Simulation summary

## inverse Heusler Mn2CoSb, neutral antimony vacancy, 32-atom cell
r²SCAN results
remark: doubtful: the cell may not be fully relaxed
mean radial displacement of the defect's first coordination shell (positive outward): -0.462 Å
maximum change in position of a host atom: 0.967 Å

## In3Al4As4Sb3 (P1), neutral antisite antimony on the indium sublattice (next to 4 Sb), 42-atom cell
r²SCAN results
mean radial displacement of the defect's first coordination shell (positive outward): 0.143 Å
maximum change in position of a host atom: 0.272 Å

## Ga3Al3As2Sb4 (Pm), neutral antisite gallium on the antimony sublattice (site 3 of 4), 24-atom cell
r²SCAN results
mean radial displacement of the defect's first coordination shell (positive outward): -0.119 Å
maximum change in position of a host atom: 0.182 Å

## ScFe4Si2 (P4_2/mnm), neutral silicon vacancy, 28-atom cell
PBEsol results
mean radial displacement of the defect's first coordination shell (positive outward): -0.072 Å
maximum change in position of a host atom: 0.158 Å